1. In2SiS [No. 160], (11-20) surface plane, 8.5-Å-thick slab: DFT-LDA electron affinity 4.69 eV
2. 4H-zinc sulphide, (11-20) surface plane, 9.6-Å-thick slab: HSE06@PBE electron affinity 3.37 eV [experiment: ZnS (zincblende, F-43m): electron affinity 3.9 eV]
3. Sn2GeSeTe2 [No. 156], (11-20) surface plane, 4.3-Å-thick slab: DFT (r2SCAN) electron affinity 3.81 eV
4. SrCaSTe [No. 160], (11-20) surface plane, 4.4-Å-thick slab: PW91 electron affinity 1.64 eV
5. CsI, (001) film, about 8 Å thick: DFT (PBEsol) electron affinity 1.48 eV
6. corundum-type In2O3 [R-3c], (0001) surface, 9.7 Å film: DFT (r2SCAN) electron affinity 4.60 eV [experiment: In2O3 (Ia-3): electron affinity 4.5 eV]
7. ordered AlP0.5Sb0.5 [No. 160], (11-20) surface plane, 12.4-Å-thick slab: DFT (PBEsol) electron affinity 4.31 eV
8. tetragonal bismuth chloride oxide [No. 129], 2D slab, N = 2 layers: HSE06@PBE electron affinity 4.54 eV
9. BiSbSe2Te [No. 160], 2D slab, N = 2 layers: HSE06@PBE electron affinity 4.52 eV
10. NaTaN2 [R-3m], (11-20) surface, 9.3 Å film: DFT (PBEsol) electron affinity 2.36 eV
11. Bi3SbSe6, neutral v_Se (site 2 of 6) in a sheet, 20-atom simulation cell: PBE+D4 (remark: doubtful) electron affinity 4.81 eV
12. chalcopyrite MgSnAs2 [I-42d], (110) surface, 10.8 Å film: rSCAN electron affinity 4.40 eV
13. ordered In0.5Ga0.5As [No. 31], (100) surface plane, 6.2-Å-thick slab: DFT (PBE) electron affinity 4.42 eV
14. TlGeF3, Pb_Tl in a sheet, on 1 of 4 sublattice sites: DFT (PBEsol) (remark: doubtful) electron affinity 3.22 eV
15. HfSnS4 [No. 12], 2D slab, number of layers: 1: rev-vdW-DF2 electron affinity 6.45 eV
16. sinoite (disilicon dinitride oxide), (010) surface plane, 5.5-Å-thick slab: DFT (PBE) electron affinity 3.73 eV
17. wurtzite gallium antimonide [No. 186], (10-10) surface plane, 7.5-Å-thick slab: PBE+D3(BJ) electron affinity 3.81 eV [experiment: GaSb (cubic, F-43m): electron affinity 4.06 eV (300 K)]
18. magnesium sulfide [No. 186], (10-10) surface plane, 10.4-Å-thick slab: PBE0@PBE electron affinity 2.97 eV
19. SnGe3Te4 [Cm], (010) surface, 4.2 Å film: hybrid DFT (HSE06) electron affinity 3.86 eV
20. silver bismuth sulfide [No. 166], (11-20) surface plane, 4.0-Å-thick slab: PW91 electron affinity 3.49 eV
21. bismuth telluride, 2D slab: HSEsol electron affinity 4.55 eV
22. Mo2S3Se [Pm], sheet, 2 layers: DFT-LDA (remark: doubtful) electron affinity 3.90 eV
23. ordered Hf0.5Zr0.5S2 [No. 12], 2D slab, number of layers: 1: DFT-LDA electron affinity 5.46 eV
24. SnSiGe2 [R3m], (11-20) surface, 8.2 Å film, hydrogen-capped: DFT (PBEsol) electron affinity 3.52 eV